DFT results

Within DFT (PBEsol), SrMgNI [P3̄m1, No. 164] (remark: doubtful) is found to have a directional harmonic mean hole mass ⟨1/m_h*⟩⁻¹ of 2.829 m0.